hexagonal silicon(IV) oxide (SiO₂) [P6₃22, no. 182], Re_Si center, 1 in every 12 substituted by r2SCAN → net spin moment of the cell 1 μB
orthorhombic TiI₂O₇ [Cmc2₁, no. 36], V_I⁰ center, 40-atom host supercell by PBEsol → net spin moment of the cell 1 μB, largest spin moment on one atom 0.299 μB
rhombohedral RbScTl₂Cl₆ [R3, no. 146], Co_Tl center (site 1 of 2), 1 in every 6 substituted by BEEF-vdW → net spin moment of the cell 2 μB, largest spin moment on one atom 1.902 μB
monoclinic Bi₂SO₆ [C2/c, no. 15], H_O center (site 1 of 3), 4.17% H doping by LDA → net spin moment of the cell 1 μB, largest spin moment on one atom 0.479 μB
tetragonal tribarium silicate (Ba₃SiO₅) [I4/mcm, no. 140], Lu_Ba center (8-fold site), 1 in every 12 substituted by PBEsol+D3(BJ) → net spin moment of the cell 1 μB, largest spin moment on one atom 0.421 μB
monoclinic ordered CaBr₁.₅Cl₀.₅ [Pm, no. 6], Cu_Ca center (next to 5 Br and 1 Cl), 1 in every 8 substituted by PBEsol → net spin moment of the cell 1 μB, largest spin moment on one atom 0.459 μB
wolframite-type indium orthovanadate, Te_V center, 1 in every 4 substituted by TASK → net spin moment of the cell 0.992 μB, largest spin moment on one atom 0.463 μB
monoclinic ordered AgInS₁.₅Te₀.₅ [C2, no. 5], As_Te center, 20% As doping by PBEsol (remark: doubtful: the moment doesn't fit the electron count, so bands are partly filled on this k-mesh) → net spin moment of the cell 0.743 μB, largest spin moment on one atom 0.175 μB
trigonal Sc₂GeSb₂Te₇ [P3̄m1, no. 164], Bi_Te center (next to 3 Sc), 1 in every 21 substituted by rVV10 (remark: doubtful: the moment doesn't fit the electron count, so bands are partly filled on this k-mesh) → net spin moment of the cell 0.756 μB, largest spin moment on one atom 0.118 μB
orthorhombic CsPS₃ [Immm, no. 71], As_S center (5-fold site), 1 in every 18 substituted by r2SCAN+rVV10 → net spin moment of the cell 1 μB, largest spin moment on one atom 0.332 μB
NaCaIrH6 [F-43m], neutral Ir-on-Na antisite, 72-atom cell by r2SCAN → net spin moment of the cell 2 μB
rhombohedral BiGaO₃ [R3̄, no. 148], N_O center, 1 in every 24 substituted by r2SCAN → net spin moment of the cell 1 μB, largest spin moment on one atom 0.717 μB
monoclinic ordered CsBr₀.₆I₀.₄ [C2/m, no. 12], Fᵢ⁰ center, 30-atom host supercell by r2SCAN+D3(BJ)-ATM → net spin moment of the cell 1 μB, largest spin moment on one atom 0.175 μB
tetragonal MnCoPt₆ [P4/mmm, no. 123], V_Pt⁰ center (next to 4 Mn and 8 Pt), 32-atom host supercell by r2SCAN+rVV10 (remark: not the ground state; doubtful) → net spin moment of the cell 31.42 μB
tetragonal LiVN₂ [I4̄2d, no. 122], Ti_V center, 1 in every 10 substituted by HSE06 → net spin moment of the cell 1 μB, largest spin moment on one atom 0.082 μB
monoclinic LiBa₂GaS₄ [P2₁/m, no. 11], Br_S center (site 1 of 3), 1 in every 16 substituted by r2SCAN+D3(BJ) → net spin moment of the cell 1 μB, largest spin moment on one atom 0.227 μB
tetragonal VCrPd₁₄ [P4/mmm, no. 123], Vac_Pd⁰ center (site 4 of 5), 32-atom host supercell by HSE06 (remark: doubtful) → net spin moment of the cell 5.958 μB
tetragonal manganese mononitride (MnN) [I4/mmm, no. 139], P_N center, 1 in every 16 substituted by r2SCAN (remark: doubtful) → net spin moment of the cell 0.271 μB
1T-hafnium(IV) selenide [P3̄m1, no. 164], Re_Hf center, 1 in every 18 substituted by r2SCAN → net spin moment of the cell 3 μB, largest spin moment on one atom 2.045 μB
cubic MgZrRhAl [F4̄3m, no. 216], Rh_Mg⁰ center, 32-atom host supercell by PBEsol (remark: doubtful) → net spin moment of the cell 0.331 μB, largest spin moment on one atom 0.115 μB
scheelite-type calcium molybdenum oxide, Sc_Ca center, 1 in every 8 substituted by r2SCAN → net spin moment of the cell 1 μB, largest spin moment on one atom 0.229 μB
monoclinic SrLa₂SnO₆ [P2₁/c, no. 14], Al_Sn center, 1 in every 4 substituted by BLYP → net spin moment of the cell 1 μB, largest spin moment on one atom 0.227 μB
rhombohedral Mn₄GaGe₃ [R3, no. 146], Ge_Ga⁰ center, 32-atom host supercell by LDA (remark: doubtful: the pseudopotential, basis or grid may have caused an error) → net spin moment of the cell 31.87 μB, largest spin moment on one atom 2.283 μB
cubic LiTl₂FeF₆ [Fm3̄m, no. 225], V_Tl⁰ center, 40-atom host supercell by r2SCAN (remark: doubtful: the moment doesn't fit the electron count, so bands are partly filled on this k-mesh) → net spin moment of the cell 19.58 μB, largest spin moment on one atom 4.162 μB
tetragonal VPt₁₄Ni [P4/mmm, no. 123], Hᵢ⁰ center, 32-atom host supercell by PBEsol (remark: doubtful: this method may have relaxed the cell to another structure than the given one) → net spin moment of the cell 1.326 μB, largest spin moment on one atom 0.550 μB
monoclinic Ba₂HgO₂Br₂ [C2/m, no. 12], Te_Br center, 1 in every 8 substituted by PBEsol → net spin moment of the cell 1 μB, largest spin moment on one atom 0.511 μB
cubic HoAg₂In [Fm3̄m, no. 225], Mg_In center, 1 in every 8 substituted by MS0 (remark: doubtful) → net spin moment of the cell 16.14 μB, largest spin moment on one atom 3.898 μB
tetragonal Cs₂MgH₄ [I4/mmm, no. 139], V_H⁰ center (6-fold site), 63-atom host supercell by r2SCAN+rVV10 → net spin moment of the cell 1 μB, largest spin moment on one atom 0.022 μB
SrCuBi [P63/mmc], Co substituting for Cu, 1 in 8 by PBEsol+SOC (remark: doubtful: the moment doesn't fit the electron count, so bands are partly filled on this k-mesh) → net spin moment of the cell 1.508 μB, largest spin moment on one atom 1.376 μB, largest orbital moment on one atom, in size 0.533 μB
RuCo3 [P-6m2], neutral Ru vacancy, 36-atom cell by r2SCAN (remark: doubtful) → net spin moment of the cell 48.23 μB
trigonal GaAl₂BP₄ [P3m1, no. 156], V_B⁰ center, 32-atom host supercell by HSE06 → net spin moment of the cell 1 μB, largest spin moment on one atom 0.221 μB
cubic Ra₂IrNiO₆ [Fm3̄m, no. 225], Au_Ni center, 1 in every 4 substituted by r2SCAN (remark: doubtful: the moment doesn't fit the electron count, so bands are partly filled on this k-mesh) → net spin moment of the cell 18.37 μB, largest spin moment on one atom 1.747 μB